| Compound | Symmetry | System | Method | Remark | Result |
|---|---|---|---|---|---|
| InGaZnO4 in a low-density amorphous state at 5.24 g/cm³ | - | O atom (bonded to 2 In and 1 Ga at 1.82 to 2.19 Å), quenched, defect-free, sample ID 6 | r2SCAN with semicore states | such values missed their lab check; a learned potential made the glass | oxygen-17 quadrupolar coupling C_Q 3.55 MHz |
| ZnMe2 adsorbed on α-quartz SiO2(0001) with 9.7 geminal silanols per nm² | - | intact molecule, surface coverage 0.70 nm^-2 | r2SCAN+rVV10 | - | minimum nonbonded Zn(ads)···O(surf) distance 2.75 Å; largest Zn-C bond length change upon adsorption 0.014 Å |
| hydroxylated (-111) surface of monoclinic HfO2 with 2.3 terminal and 2.3 bridging OH groups per nm² | - | C atom (in C2H5Zn; bonded to 3 H and C) of the adsorbed product of the step O-H* + ZnEt2 → O-ZnEt* + C2H6, surface concentration Γ = 0.76 nm⁻² | r2SCAN ΔSCF on r2SCAN+rVV10 geometries | its lab check passed, but had no case like this; the product may have lower forms | C 1s XPS peak position on a binding-energy scale zeroed at the adsorbate-free surface's vacuum level and calibrated with one measured line 289.45 eV |
| β-Si3N4 | P63/m, no. 176 | phosphorus–phosphorus complex (P_Si–P_Si), charge -2, C1 symmetry, local vibrational mode: the 4th highest of 4 found about its light atoms, in a phonon gap | DFT-r2SCAN | further local modes may be missing | proportion of the vibrational mode's kinetic energy carried by an N neighbour 1.70 Å away from the P of the defect (greater share of 2 such neighbours) 0.34; kinetic energy distribution (KED) fraction for the more weakly contributing of 2 N atoms located 1.70 Å from the defect P 0.27; proportion of the vibrational mode's kinetic energy localised on the phosphorus of the defect 0.11 |
| dissociation of SiBr2Cl* into SiBr2* and Cl* on the Si-terminated TiSi(210) surface (lattice parameters b < c < a) | - | - | r2SCAN+rVV10//rev-vdW-DF2 | the same calculation in rev-vdW-DF2 missed its lab check | activation barrier relative to the adsorbed reactant 0.23 eV |
| wurtzite ZnO | P63mc, no. 186 | zinc-site lithium, 1E20 defects/cc, defect charge -1, free-carrier scattering off | HSE06 (partly with r2SCAN force constants) + T-matrix and Boltzmann transport | the same calculation in r2SCAN missed its lab check on dopants that give free carriers; the defect's scattering is probably a little low | avg. phonon-defect scattering rate (ΔIFC only, f = 1.5 THz) 0.45 ns⁻¹; avg. phonon-defect scattering rate (ΔIFC only, f = 2 THz) 1.5 ns⁻¹; avg. phonon-defect scattering rate (ΔIFC only, f = 3 THz) 17 ns⁻¹; avg. phonon-defect scattering rate (ΔIFC only, f = 4 THz) 25 ns⁻¹ |
| addition reaction OsO4 + SiH4 → OsO3(SiH3)(OH) in the gas phase | - | - | ωB97X-D3(BJ) | a species has a lower, rearranged form | product H-Si distance for the bond that was broken 3.37 Å; Mayer's bond order for the ruptured hydrogen-silicon bond in the reaction product 0.02; length of the newly formed Os–Si bond in the product 2.52 Å; Mayer bond order (MBO) of the newly formed Os–Si bond in the product 0.74; length of the newly formed H–O bond in the product 0.98 Å; Mayer bond order (MBO) of the newly formed H–O bond in the product 0.91 |
| bare Ru(0001) surface | - | reaction Hf(NMe2)4 → C8H23HfN4* + H* (by C-H scission; Hf(NMe2)4 = tetrakis(dimethylamido)hafnium) at a full inhibitor layer of butylphosphonic acid (bound by BuPO3H2 → PC4H10O3* + ½ H2; 5.7 per nm²), 1.57 nm² supercell, gas pressure 10 Pa | transition-state theory on optB88-vdW//r2SCAN+rVV10 | not checked against measurements; a surface atom is drawn up, over an unknown barrier; from a constrained structure, not a true saddle; its electronic state is in doubt; the final products' energy is unknown; the reference layer relaxed to a lower form; with estimated vibrations | log10 of the site-normalised net rate (s⁻¹) at 150 °C, parallel reactions not considered -96.2; log10 of the site-normalised net rate (s⁻¹) at 250 °C, parallel reactions not considered -79.1; log10 of the site-normalised net rate (s⁻¹) at 350 °C, parallel reactions not considered -67.5 |
| wurtzite GaN | P63mc | Fe on Ga's site next to interstitial H, charge 0, Cs symmetry, local vibrational mode: the 2nd highest of 4, a bend or wag of H across its bond to N | DFT-r2SCAN | - | change in harmonic vibrational frequency upon ¹⁵N labeling of one ¹⁴N located 1.03 Å from the H of the defect -3.1 cm^-1 |
| CHCHC(O)CHCHC on the (110) surface of molybdenum | - | - | rev-vdW-DF2 | - | net atoms-in-molecules (AIM) charge of the adsorbate -2.54 e; ΔΦ_ads at an area of 1.12 nm² per adsorbate -0.42 eV; harmonic ν_max of the adsorbate 3061 cm^-1 |
| gaseous InMe(OiPr) | - | name: isopropoxo(methyl)indium | ωB97M-V//ωB97X-D3(BJ) | not checked against measurements | vertical ionization energy 7.33 eV; adiabatic IE 6.35 eV; vertical first electron affinity 1.31 eV; EA_adiab 1.78 eV; anion vertical electron detachment energy (VEDE) 2.12 eV |
| e + Mg(OH)2 → OH + Mg(OH)+ + 2e (dissociative ionization, gas phase) | - | - | CCSD(T)//ωB97X-D3(BJ) | not checked against measurements | thermodynamic threshold energy at 0 K 12.13 eV |
| a 2-atom Ru cluster on monolayer 1T-SnS2 | - | lowest heaped or upright form | r2SCAN+rVV10 | - | shortest Ru-Ru distance in the cluster 2.25 Å; d_min to surface S 2.14 Å; overall charge state of the cluster from Bader charge analysis 0.55 e; Σm_Hirshfeld over the cluster atoms (spin only) 0.0 μ_B; cluster–support adhesion energy, E_adh (gas-phase cluster fixed in the adsorbed geometry as reference, positive for binding) 4.60 eV |
| R3m-phase InGaZnO4 doped on the Zn site at Al/(Al + Zn) = 25 at.% (3.1×10²¹ Al atoms/cm³) | - | non-SOC calculation, crystal with distinct Ga and Zn layers, ordered array of charge-neutral dopants, undoped lattice constants from r2SCAN | DFT-r2SCAN | the same calculation in HSE06 missed its lab check | Burstein–Moss shift of the undoped host at the same electron concentration in the rigid-band approximation 1.984 eV; rigid-band electron optical effective mass of the undoped host at equal carrier density 0.659 m_e; bare plasma energy for the same number of electrons in the rigid bands of the undoped host 2.53 eV |
| amorphous form of Ga2O3 | - | Ga atom (neighbours O at 1.87, 1.91, 1.96, 1.97 and 1.99 Å; nearest metal Ga at 2.87 Å; 6.83 Å from the defect) at an O vacancy holding two H (charge +1; as one H on metal and a hydroxyl; the missing O was bonded to 3 Ga; nearest metals Ga at 2.0 Å, Ga at 2.2 Å, Ga at 2.6 Å, Ga at 2.7 Å and Ga at 2.9 Å) | HSE06 on r2SCAN geometries | a learned potential made the glass; this form is never the stable one in HSE06 | local s spin magnetization inside the PAW sphere 0.004 electrons; spin-up minus spin-down p occupancy of the atom's PAW sphere 0.002 electrons; local d spin magnetization in the PAW sphere 0.001 electrons |
| amorphous Al2O3 with 7.2 OH per nm² | - | reaction ZnEt2 → ZnEt* + Et* (ZnEt2 = diethylzinc), 1.11 nm² cell | ωB97M-V//r2SCAN+rVV10 | r2SCAN+rVV10 missed its lab check on barriers; a higher saddle may lie on the way; a lower path may exist; one patch of a glass that a learned potential made; other bonds change too; the slab has a lower form | activation energy from the adsorbed state 1.25 eV; transition-state energy referenced to the reactants at infinite separation 0.10 eV |
| hydrogenated amorphous silicon carbonitride (SiCN:H) with 39% H (modelled as Si36N22C28H54) | - | reaction Si-CH3 + NH3 → Si-NH2 + CH4 of one molecule with one Si-CH3 bond, at one 1.86 Å bond picked for a low transition state, with the attacked Si bonded to 2 N and 2 C, and the leaving C to 3 H and 1 Si at angles of 110°, 111° and 112° to the bond | PBE0-D3(BJ) on r2SCAN+rVV10 geometries | the glass is a bond-switching model | calculated supercell bandgap at the Γ point prior to insertion of the molecule 5.39 eV; calculated Γ-point band gap of the supercell in the pre-reaction complex 5.37 eV; calculated E_LUMO − E_HOMO at Γ for the TS cell 5.37 eV; calculated E_g (supercell, Γ, product state) 5.39 eV |
| loss of one H atom from adsorbed CH3C(CH2)O to the Cu(111) surface, leaving CH3C(CH)O* and H* | - | - | RPBE//rev-vdW-DF2 | not checked against measurements | reaction energy with each species adsorbed separately 0.27 eV |
| bare Si(100) p(2×2) surface with tilted dimers | - | surface Si atom (bonded to 3 Si, and to O of the adsorbate; 0.4 Å below the adsorbate-free surface's top heavy atom) beside intact adsorbed acetylacetone (enol), surface concentration Γ = 0.85 nm⁻² | r2SCAN ΔSCF on r2SCAN+rVV10 geometries | at best metastable, as a reacted form is lower | Si 2p3/2 XPS peak position on a binding-energy scale zeroed at the adsorbate-free surface's vacuum level and calibrated with one measured line 104.94 eV; E_B(Si 2p3/2) − E_B(substrate Si 2p3/2) 0.70 eV; initial-state contribution to the Si 2p3/2 core-level shift relative to the substrate peak 0.38 eV; core-hole screening contribution to the Si 2p3/2 BE shift relative to the substrate signal 0.32 eV |
| gaseous MnI(CO)3⁻ | - | doublet, anion of: tricarbonyliodomanganese | ωB97X-D3(BJ) | - | Hirshfeld charge on Mn -0.07 e; Hirshfeld charge on I -0.38 e; Hirshfeld charge q(CO) of each carbonyl ligand -0.18 e; net Hirshfeld spin population at the Mn site 0.87; net Hirshfeld spin population at the I site 0.07; lowest CO ligand spin population (Hirshfeld) -0.02 |
| gas-phase dissociation RuCpMe(CO)2⁺ → RuCpMe(CO)⁺ + CO | - | - | ωB97M-V//ωB97X-D3(BJ) | not checked against measurements | fragmentation energy at 0 K 1.46 eV |
| an O vacancy near the interface of HfO2 on Si(001) | - | 0.3 Å into the amorphous HfO2 from interface 1, the upper (001) face of Si against HfO2, at a site bonded to 1 Hf + 2 Si | DFT-HSE06 | one site in one model | total spin moment in charge state +1 1 μ_B; shortest Si-Hf internuclear distance across the vacancy with the defect in charge state +1 3.68 Å; maximum on-site spin moment from Hirshfeld partitioning, on Si, charge state +1 0.52 μ_B |
| hydroxylated m-ZrO2(-111) surface (4.5 bridging OH/nm²) | - | reaction O-H* + butanal → O-(butanal·H)*, in-plane cell area 1.33 nm² | ωB97M-V//r2SCAN+rVV10 | r2SCAN+rVV10 missed its lab check on barriers | transition-state energy referenced to the reactants at infinite separation -0.48 eV |
| decomposition of CHNH* into CNH* and H* over Si/Ti-terminated TiSi2(131) in the C54 phase (lattice constants ordered a < b < c) | - | - | harmonic transition-state theory on r2SCAN+rVV10//rev-vdW-DF2 | the same calculation in rev-vdW-DF2 missed its lab check on barriers | decadic logarithm of the forward rate coefficient in s⁻¹ at 200 °C 5.6; decadic logarithm of the forward rate coefficient in s⁻¹ at 300 °C 7.1; decadic logarithm of the forward rate coefficient in s⁻¹ at 400 °C 8.1; log10 of the backward rate constant in site⁻¹ s⁻¹ at 300 °C and unit coverages 10.7 |